Computed values

* W2SSe3, sheet, +0.8% uniaxial strain in its plane, at right angles to a shortest lattice vector: PET-MAD-S 1.6+D3(BJ) (machine-learned potential) elastic strain energy 0.728 meV per atom, σ_2D (uniaxial, tensile positive) 0.930 N/m
* cubic ruthenium ditelluride, +2% biaxial strain parallel to (001): PET-OMat-S (machine-learned potential) elastic strain energy 13.99 meV per atom, mean biaxial stress (tension positive) 4.784 GPa